r2SCAN on HSE06 geometries predicts that N on the Ga site ($\mathrm{N_{Ga}}$) in wurtzite GaN (charge -1, spin 1/2, about Cs symmetry, nucleus: N with 2 N at 1.46 Å, part of the defect and with the most spin) has a ¹⁴N nuclear quadrupole coupling constant of 4.52 MHz and an atomic spin population (Voronoi partitioning) of 0.668 electrons.
r2SCAN predicts that a free-standing 1.1 nm thick (100) film of CoSi [P213] (20 atomic layers, both faces Co/Si-terminated and cut 0.87 Å above the next Co/Si layer, with 5.2 O atoms/nm² adsorbed in an ordered layer on the top face, 300 K, current along the less conductive in-plane <100> axis) (remark: not checked against measurements; magnetic here, unlike the bulk, perhaps spuriously) has a ballistic electrical conductance per unit transverse length of 2.08 G₀/nm, a ballistic conductance per unit cross-sectional area of 0.147 ×10¹⁵ S/m², an area-normalized ballistic conductance relative to bulk of 2.23, a bulk-normalized conductivity (CRTA, same τ as bulk) of 1.98 and a G↑/(G↑ + G↓) in the ballistic limit (↑ = majority spin) of 57 %.